compound & symmetry & case & observed & theory & remark & result \\
\hline
Tb6PtI10 & P-1 & - & - & HSE06 & 4f levels left out & theoretical lowest direct bandgap 1.19 eV; theoretical fundamental gap including spin–orbit effects 1.02 eV \\
BMg$_2$O$_6$Ta & Pnma, #62 & - & - & HSE06 & - & theoretical lowest direct bandgap 6.09 eV; theoretical fundamental gap including spin–orbit effects 5.91 eV \\
hexagonal zinc sulphide & - & - & - & NEVPT2 & - & Co²⁺ ⁴T_1(F) absorption band energy 0.85 eV; Co²⁺ ⁴A_2 → ⁴T_1(P) transition energy 2.37 eV \\
CsMgScSe2S & P2/m & - & - & G0W0@r2SCAN & - & theoretical G₀W₀ gap 2.71 eV \\
chromium niobate (CrNbO$_4$) & Pbcn, #60 & (101)-oriented surface & - & r²SCAN & - & specific surface energy 1.26 J m⁻² \\
Mo5O12 & Ia-3d & - & - & r2SCAN+U & - & calculated density 3.91 g/cm3; E$_{compound}$ − E$_{competing}$ phases 49 meV per atom \\
Ba$_3$O$_9$W$_2$ & R-3c, #167 & Cl interstitial defect ($\mathrm{Cl_{i}}$) & - & the study of a defect (r2SCAN, against HSE06's band edges) & - & E$_{form}$ (mid-gap Fermi level, growth conditions favoring the defect) 4.82 eV \\
La$_2$Pd$_5$Si$_2$ & P4/mmm, #123 & (001)-oriented surface & - & r²SCAN & - & specific surface energy 1.25 J m⁻² \\
GaGe$_3$IrRu$_3$ & R3, #146 & - & - & r²SCAN & - & heat of formation -0.28 eV per atom \\
grossite (CA2) & - & - & - & G0W0@r2SCAN & - & theoretical direct bandgap E$_g$,dir (G0W0 with SOC) 7.25 eV; theoretical E$_g$,dir − E$_g$ (G0W0+SOC) 0.00 eV \\
LaBiO4 & P21 & - & - & r²SCAN & - & heat of formation -2.15 eV per atom \\
La4Pd2HfTe8 & I-4 & - & - & r2SCAN+rVV10 & - & heat of formation -1.37 eV per atom \\
Tl6HgTcP8O16F16 & C2/m & - & - & r2SCAN+rVV10 & - & volume per atom 16.2 Å³ per atom \\
InRu$_2$Sm$_3$ & Cmcm, #63 & (132)-oriented surface & - & r2SCAN+rVV10 & perhaps lowered by a distortion & specific surface energy 1.18 J m⁻² \\
Sr(IO3)2 & Pa-3 & - & Sr(IO3)2 (P-1): density = 5.045 g/cm³ (288 K) & r²SCAN & - & calculated density 3.73 g/cm3; E$_{compound}$ − E$_{competing}$ phases 67 meV per atom; cohesive energy 3.44 eV per atom \\
O$_9$Te$_4$ & R-3, #148 & - & - & r2SCAN+D4 & - & exfoliation energy 28.8 meV/Å^2; exfoliation energy E$_{exf}$ (dispersion term omitted) 14.7 meV/Å^2 \\
CaIn2Se4 & Cccm & (011) surface & - & r2SCAN+rVV10 & - & specific surface energy 0.30 J m⁻² \\
B$_2$Ru$_2$Y & Fddd, #70 & (010)-oriented surface & - & r²SCAN & - & work function φ 4.10 eV \\
B$_{16}$Bi$_8$Fe$_7$LaO$_{48}$ & P-1, #2 & - & - & r2SCAN+U & - & shear modulus G 60 GPa; Young's modulus 156 GPa \\
O$_4$Pu$_2$Sr & Pnma, #62 & - & - & HSE06 & - & theoretical E$_{gap}$ 1.91 eV \\
GaRhZn$_2$ & Cmme, #67 & (010)-oriented surface & - & r2SCAN+rVV10 & - & specific surface energy 1.59 J m⁻² \\
Au$_{12}$C$_{21}$Si$_2$Ti$_{28}$ & P1, #1 & (001)-oriented surface & - & the study of adsorption in HSE06 (starting from r2SCAN's structures) & on one of two sides that nearly tie & energy of chlorine adsorption with the Heyd–Scuseria–Ernzerhof (HSE06) functional -1.17 eV \\
Cu$_2$O$_4$W & C2/c, #15 & - & - & r2SCAN+U+rVV10 & - & calculated density 7.33 g/cm3; E$_{compound}$ − E$_{competing}$ phases 38 meV per atom \\
ClFeO$_5$ & C2/c, #15 & - & - & r2SCAN+U+rVV10 & - & volume per atom 12.9 Å³ per atom \\